First-principles data

Task: estimate the HISS result for interstitial Ga near the interface of a-SiO₂ on a-InGaZnO₄ (interface model 2) (2.3 Å into the amorphous SiO2 from interface 2, bonded to 4 O at charge +3, bonded to 1 O at charge +1) (remark: one site in one model; not converged with the cell's size; its depth differs with its charge; the same calculation in HSE06 missed its lab check).
Answer: (+3/+1) charge transition level above the VBM of amorphous InGaZnO₄ 2.82 eV

Task: estimate the TASK result for C_O defect near the interface between amorphous Al₂O₃ and the amorphous InGaZnO₄ beneath it (1.2 Å into the amorphous InGaZnO4 from interface 1) (remark: one site in one model; one charge is only metastable; a nearby site is lower; a lower state of another sort isn't counted; includes a wider rearrangement of the stack; an unsure charge correction; its depth differs with its charge; the same calculation in HSE06 missed its lab check).
Answer: (+6/+5) charge transition level above the VBM of amorphous InGaZnO₄ 3.61 eV